r2SCAN meta-GGA run on Cs₂AlF₅ (dicesium pentafluoroaluminate) (P4/mmm) finished: ρ_calc = 3.86 g/cm^3, signed distance to the hull of all other phases (positive above) = -5 meV/atom, crystal binding energy relative to isolated atoms = 4.68 eV per atom
r2SCAN meta-GGA run on Cr₂KSbO₆ (Cmcm) finished: ρ_calc = 3.96 g/cm^3, signed distance to the hull of all other phases (positive above) = 18 meV/atom, crystal binding energy relative to isolated atoms = 4.83 eV per atom
DFT (PBE) run on RbEu₂O₄B (C2/c) finished: ρ_calc = 6.03 g/cm^3, signed distance to the hull of all other phases (positive above) = 116 meV/atom, crystal binding energy relative to isolated atoms = 5.34 eV per atom
vdW-DF-cx run on HfNF (P4/nmm) finished: ρ_calc = 8.96 g/cm^3, signed distance to the hull of all other phases (positive above) = 57 meV/atom